First-principles data

SevenNet-l3i5 (machine-learned potential) predicts that Ti3HfCN3 (P4mm) has a lowest ω_opt(Γ) (< 0 if imaginary) of 120.1 1/cm.